crystal & system & functional & remark & IR intensity per cell from the dynamic dipole normal to the surface [km/mol] \\
\hline
β-Si$_{3}$N$_{4}$(0001) with NH$_{2}$ and NH coverages of 6.0 and 6.0 nm⁻² & band of the twist of NH2 bonded to Hf and Si (mixed with the rock of NH2 bonded to Hf and Si; one mode per cell) at the reacting site after the step N-Hf(NH2)(NEtMe)2* + NH3 → N-Hf(NH2)2(NEtMe)* + HNEtMe (earlier: Hf(NEtMe)4 binds at N-H and loses NEtMe as HNEtMe, then NH3 replaces the grafted group's NEtMe with NH2, releasing HNEtMe), cell area 1.5 nm² & DFT-PBEsol & not checked against measurements; the product may have lower forms & 0.9 \\
hydroxylated α-cristobalite SiO$_{2}$(101) (single silanols, 4.9 OH/nm²) & band of the O-H stretch of hydrogen-bonded OH bonded to Si (the highest in wavenumber of 3 such; one mode per cell) at the reacting site after the step O-SiMe3* + Sn(NMe2)4 → O-Sn(NMe2)3* + SiMe3(NMe2) (earlier: SiMe3(NMe2) binds at O-H and loses NMe2 as HNMe2), cell area 1.6 nm² & DFT-PBEsol & not checked against measurements; the product may have lower forms & 17 \\
clean silicon (100) surface with p(2×2) dimer buckling & band of the rock of CH3 bonded to Si (the 3rd highest in wavenumber of 3 such; one mode per cell) at the reacting site after the step SiMe3(NMe2) → SiMe3* + NMe2*, cell area 1.2 nm² & rev-vdW-DF2 & not checked against measurements; the product may have lower forms & 0.0 \\
hydroxylated ($\bar{1}$11) surface of monoclinic HfO$_{2}$ with 2.3 terminal OH/nm² and 2.3 bridging OH/nm² & band of the Hf-O stretch of OH bonded to Al and Hf (one mode per cell) at the reacting site after the step O-H* + AlMe3 → O-AlMe2* + CH4, cell area 1.3 nm² & r2SCAN+rVV10 & not checked against measurements; the product may have lower forms; less sure, as it couples to atoms that were held & 13 \\
bare (0001)-oriented Ru & band of the C-O stretch of CO bonded to Ru (mixed with the C-O stretch of CO bonded to W; one mode per cell) at the reacting site after the step W(CO)6 → W(CO)5* + CO*, cell area 1.0 nm² & DFT-PBEsol & not checked against measurements; the product may have lower forms & 11 \\
hydroxylated alpha-Al$_{2}$O$_{3}$ (0001) carrying 15.3 × 10¹⁴ bridging OH/cm² & band of the symmetric C-H stretch of CH2 bonded to two C (one mode per cell) at the reacting site after the step O-H* + Ru(EtCp)2 → O-Ru(EtCp)* + EtCpH, cell area 1.4 nm² & r2SCAN+rVV10 & not checked against measurements; the product may have lower forms & 4.6 \\